Computed values

Task: estimate the DFT-PBEsol result for the (010) surface of SiGe2N4 (space group P21/m) (6.0 Å slab).
Answer: electron affinity χ 4.8 eV

Task: estimate the MACE-MPA-0 (machine-learned potential) result for neutral Ga_Sb (next to 6 Li and 5 Zn) in Li2Zn2GaSb (space group Pm) (pure-element reservoirs, 36-atom supercell).
Answer: defect formation enthalpy ΔHf 0.3 eV

Q: What does SCAN give for the (001) surface of ordered Sn0.5Si0.5O2 (space group P-421m) (11.9 Å slab)?
A: The workfunction is 5.4 eV.

Task: estimate the HSE06@PBE result for neutral Vac_Sn (next to 6 S) in ordered SnS1.75Se0.25 (space group R3m) (24-atom supercell).
Answer: theoretical maximum bandgap in the neighbourhood of the Fermi energy 1.212 eV and theoretical highest occupied to lowest unoccupied eigenvalue gap 1.212 eV

Task: estimate the DFT-PBE result for the (11-20) surface of LaYO3 (lanthanum yttrium oxide) (space group P3m1) (7.6 Å slab).
Answer: IP 4.2 eV

Q: What does HSE06@PBE give for the (10-10) surface of Ga5AlN6 (space group P31m) (9.5 Å slab)?
A: The theoretical Eg is 3.3 eV.

Task: estimate the HSE06@PBE result for the (010) surface of LiSbSe2 (space group Cm) (8.6 Å slab).
Answer: IP 5.2 eV

Task: estimate the DFT (LDA) result for the (11-20) surface of VMoN2 (space group P63/mmc) (6.9 Å film).
Answer: density of states N(E) averaged over approximately EF ± 0.2 eV 0.611 states/eV per atom

Task: estimate the PW91 result for the (100) surface of PtPdGe2 (space group Pmn21) (9.1 Å film) (remark: doubtful: it includes the strain energy of another functional's geometry).
Answer: surface formation energy 1.1 J m-2

Task: estimate the PBE0@PBE result for the (010) surface of ordered Ga0.5Al0.5N (space group Pmc21) (5.4 Å slab).
Answer: electron affinity χ 2.8 eV

Q: What does DFT-PBEsol give for the (110) surface of Pd2LiBi (space group P4/mmm) (4.8 Å slab)?
A: The density of states N(E) averaged over approximately EF ± 0.2 eV is 0.364 states/eV per atom.

Task: estimate the PET-OMat-S (machine-learned potential) result for the (001) surface of RuCoSi2 (space group P21) (13.7 Å film).
Answer: surface formation energy 1.9 J m-2

Q: What does DFT (LDA) give for an atomically thin sheet of NiPO3 (space group C2/m) (2-layer stack) (remark: not the ground state)?
A: The magnetic moment per atom is 0.4 Bohr magnetons per atom.

Task: estimate the PBE+D3(BJ) result for the (11-20) surface of ordered Cd0.5Zn0.5Te (space group P3m1) (6.8 Å slab).
Answer: electron affinity χ 3.2 eV

Task: estimate the BLYP result for the (0001) surface of A-type Y2O3 (space group P-3m1) (5.8 Å film).
Answer: theoretical Eg 3.8 eV
Measurements on bulk Y2O3 (Ia-3) find a band gap of 5.7 eV.

Task: estimate the PW91 result for pyrochlore La2Ti2O7 (space group Fd-3m).
Answer: E_f -3.4 eV per atom

Task: estimate the DFT-PBEsol result for neutral Na_i in thenardite (sodium sulfate) (space group Fddd) (pure-element reservoirs, 42-atom supercell).
Answer: defect formation enthalpy ΔHf 2.9 eV

Task: estimate the DFT-PBE result for ZrSiO4 (zirconium silicate) (space group F-43m) (remark: doubtful: it includes the strain energy of another functional's geometry).
Answer: E_f -3.0 eV per atom
Experimentally, ZrSiO4 (phase not stated) has a formation enthalpy of -2023.8 kJ/mol (298 K).

Q: What does DFT (LDA) give for neutral Vac_Hf in ordered Hf0.5Zr0.5N (space group P-6m2) (pure-element reservoirs, 36-atom supercell) (remark: doubtful: it includes the strain energy of another functional's geometry)?
A: The defect formation enthalpy ΔHf is 4.9 eV.

Q: What does AM05 give for hexagonal barium cobaltite?
A: The magnetic moment per atom is 0.2 Bohr magnetons per atom.

Q: What does PBE+D3(BJ) give for HfSnS2Se2 (space group P2/m)?
A: The lattice parameter a is 5.898 Å, the b lattice parameter is 3.711 Å, the unit-cell edge length c is 6.461 Å, the mass per unit volume is 6.099 g/cc, the average nearest-neighbor distance is 2.605 Å and the β (conventional cell) is 91.57 deg.

Task: estimate the DFT-PBEsol result for Al4Ni3Ag (space group R-3m) (remark: doubtful: it includes the strain energy of another functional's geometry).
Answer: E_f -0.3 eV per atom

Q: What does RPBE give for the (110) surface of Ti2MnCo (space group P4/mmm) (8.4 Å slab)?
A: The density of states N(E) averaged over approximately EF ± 0.2 eV is 0.783 states/eV per atom, the near-EF spin polarization is -35.16 % and the largest local magnetic moment (spin contribution) is 2.439 μB.

Task: estimate the PBE+SOC result for an atomically thin sheet of Cd2AsPO6 (remark: doubtful: it includes the strain energy of another functional's geometry).
Answer: mixing enthalpy ΔH_mix with respect to CdPO3 and CdAsO3 in the same 2D structure -2.845 meV/atom

Q: What does rev-vdW-DF2 give for the (001) surface of LaNbO4 (lanthanum niobate) (space group I41/a) (8.8 Å slab)?
A: The IP is 7.0 eV.

Task: estimate the DFT-PBEsol result for ordered AuZn0.25Cd0.75 (space group R-3m) (remark: doubtful: the cell and its end members may not have kept one structure).
Answer: mixing energy relative to AuCd and AuZn in the R-3m structure 19.97 meV/atom

Q: What does DFT-PBE give for the (010) surface of TiSiO4 (titanium orthosilicate) (space group Cmmm) (9.5 Å slab)?
A: The surface formation energy is 1.1 J m-2.

Task: estimate the DFT-PBE result for the (010) surface of HfTiSi4 (space group Amm2) (3.6 Å film).
Answer: average nearest-neighbor distance 2.436 Å, slab thickness between the outermost nuclei 4.705 Å and minimum distance between any two atoms 2.345 Å

Task: estimate the DFT-PBE result for neutral Vac_Ge (site 2 of 3) in a sheet of GeP (germanium phosphide) (36-atom supercell) (remark: doubtful: the moment doesn't fit the electron count, so bands are partly filled on this k-mesh).
Answer: total spin moment per cell 1 μB and largest local magnetic moment (spin contribution) 0.264 μB

Q: What does GLLB-SC give for ordered SnGe0.5Si1.5N4 (space group R3m)?
A: The harmonic mean of the directional hole effective masses is 1.572 m_0.

Task: estimate the PET-OMAD-S (machine-learned potential) result for Al3PN2 (space group Cmc21).
Answer: Voigt–Reuss–Hill shear modulus 88.87 GPa and polycrystalline Young's modulus (Hill) 222.2 GPa

Task: estimate the DFT (LDA) result for the (010) surface of HfSiO4 (hafnium silicate) (space group Cmmm) (9.7 Å slab).
Answer: surface formation energy 1.8 J m-2